Calculated properties

C substituting for O in La5Sn3O (P63/mcm) (1 in 4) was studied in r2SCAN+D3(BJ), where its N(E) within ~0.4 eV of E<sub>F</sub> equals 0.516 states/eV per atom.